r2SCAN+rVV10 predicts that V3Fe2 (C2/m) has a cell volume per atom of 12 Å³ per atom.
r2SCAN meta-GGA gives AZTS (P2) an enthalpy of formation of -0.4 eV atom⁻¹.